polar orthorhombic (Pca21) HfO2 with Y on 12.5% of the cation sites and F on 6.25% of the anion sites, fully relaxed, one Hf28Y4O60F4 special quasirandom structure (SQS), single-domain, x_1 along the long axis and x_3 along P, with P referenced to fluorite by HSE (remark: not checked against measurements) → piezoelectric constant d33 -1.3 pm/V, piezoelectric constant d31 -2.7 pm/V, piezoelectric constant d32 -1.5 pm/V, piezoelectric constant d15 -2.5 pm/V, piezoelectric constant d24 5.8 pm/V, piezoelectric constant d33,f of a clamped film (along c) -2.58 pm/V
wurtzite-type ZnO with calcium substituted on 16.7% of the cation sites, fully relaxed, single Zn40Ca8O48 SQS, single domain by r²SCAN+rVV10 (remark: this method missed its lab check) → piezoelectric constant d33 28.1 pm/V, piezoelectric constant d31 -12.2 pm/V, piezoelectric constant d15 -13.6 pm/V, piezoelectric constant d33,f of a clamped film (along c) 10.65 pm/V
wurtzite-type ZnO with magnesium substituted on 41.7% of the cation sites, fully relaxed, single Zn28Mg20O48 SQS, single domain by DFT-LDA (remark: the same calculation in r2SCAN+rVV10 missed its lab check) → piezoelectric constant d33 16.0 pm/V, piezoelectric constant d31 -7.3 pm/V, piezoelectric constant d15 -11.3 pm/V, piezoelectric constant d33,f of a clamped film (along c) 7.62 pm/V
wurtzite AlN co-doped with Ca (4.17% of cation sites) and Ta (2.08% of cation sites), fully relaxed, single Al45Ca2TaN48 SQS, single domain by r²SCAN (remark: the same calculation in r2SCAN+rVV10 missed its lab check) → piezoelectric constant d33 6.2 pm/V, piezoelectric constant d31 -2.5 pm/V, piezoelectric constant d15 -2.8 pm/V, piezoelectric constant d33,f of a clamped film (along c) 4.58 pm/V